DFT results

| Formula | Symmetry | System | Method | Theoretical direct gap E$_{g}$,dir [eV] |
|---|---|---|---|---|
| CdZnSi$_{2}$O$_{6}$ | R3 | +3% biaxial strain in the (0001) plane | WC | 2.911 |